DFT results

Calculations on a sheet of monoclinic Bi3SbTe6 (Cm, no. 8) (1-layer-thick film) with HSE06@PBE yield a VBM depth below vacuum of 5.46 eV.

With GGA-PBE, we obtain for the (0 1 0) facet of monoclinic Si2COS (Cc, no. 9) (film thickness 12.3 Å) (remark: doubtful: it includes the strain energy of another functional's geometry) a surface energy γ of 1.02 J/m².

Calculations on Ta2NbVO10 (Pm) with GGA-PBE yield a ΔH_mix relative to TaNbO5 (P2/m) and TaVO5 (P2/m) of 1.874 meV/atom.

Calculations on a neutral Nb vacancy defect (VNb) in hexagonal NbSe2 (P6_3/mmc, no. 194) (niobium-rich, 24 atoms/cell) with revTPSS (remark: doubtful: it includes the strain energy of another functional's geometry) yield an energy of formation of 4.37 eV.

Calculations on the (0 0 1) facet of FeB-type TiSi (film thickness 12.3 Å) with GGA-PBE yield a WF of 4.08 eV.

Calculations on the (11-20) facet of trigonal InAl2Sb3 (P3m1, no. 156) (film thickness 9.0 Å) with GGA-PBE yield an E_vac − E_CBM of 3.94 eV.

Calculations on RbLuSe2 (R-3m) with HSE06@PBE yield a calculated band-gap energy of 2.93 eV.

With GGA-PBEsol, we obtain for tetragonal Ba2FeTaO6 (P4/mmm, no. 123) (remark: doubtful: the average over energy may be far from the value at the Fermi level itself, and can even change the other way) an average DOS within approximately ±0.4 eV of the Fermi level of 0.168 states/eV per atom and an electron spin polarization in an energy window around EF of -49.30 %.